DFT results

ordered Si$_{0.5}$Ge$_{0.5}$ [Fmmm], (001) face, H-terminated 14.6 Å slab | HSE06 hybrid DFT | computed E$_{g}$: 1.04 eV [measured: Si0.5Ge0.5 (alloy, amorphous): optical gap 1.43 eV (film, hydrogenated a-Si,Ge:H, about 50 at.% Ge, magnetron sputtered, Tauc plot)]
V$_{7}$Mo$_{2}$ [C2/m], (100) face, 9.0 Å thick film | r2SCAN+rVV10 | workfunction: 3.93 eV